Calculated properties

an O vacancy holding one H in amorphous In-Sn oxide (In:Sn = 5:1), mean over sites by DD-PBE0 (remark: a learned potential made the glass; not checked against measurements; in r2SCAN it would probably ionise first at some sites) => minimum one-step migration barrier of H from a metal cation to a lattice oxygen, giving OH, in the +1 charge state 1.19 eV
O vacancy occupied by two H in amorphous In-Ga-Zn oxide with In:Ga:Zn = 1:3:6, mean over sites by DD-PBE0 (remark: a learned potential made the glass; not checked against measurements; a larger cell would probably lower r2SCAN's barrier at some sites) => lowest single-hop energy barrier to association of two cation-bound H atoms into H2 at net charge 0 1.29 eV
chlorine interstitial defect in amorphous In-Ga-Zn oxide of metal composition In:Ga:Zn = 5:1:3, mean over sites by HSE06 (remark: a learned potential made the glass; not checked against measurements; a lower hop is often missed; one hop doesn't show how mobile it is) => lowest single-hop migration barrier of Cl, charge -1 1.62 eV
N2_i molecule in a-In-Ga-Zn-O at an In:Ga:Zn atomic ratio of 4:2:3, mean over sites beside voids by HISS (remark: a learned potential made the glass; not checked against measurements; a lower hop is often missed; one hop doesn't show how mobile it is) => lowest barrier for an elementary N2 migration step at charge 0 1.97 eV